{"formula": "CuInCr4S8", "sg": "R3m, rhombohedral", "xc": "r2SCAN", "DOS at the Fermi level [per eV per atom]": 0.31}